a-HfO2 with a surface OH coverage of 6.7 per nm², reaction O-H* + benzaldehyde → O-(benzaldehyde·H)*, 1.19 nm² cell by r2SCAN+rVV10 (remark: one patch of a glass that a learned potential made) → length of the new H-O bond in the product 0.97 Å, length of the new C-O bond in the product 1.36 Å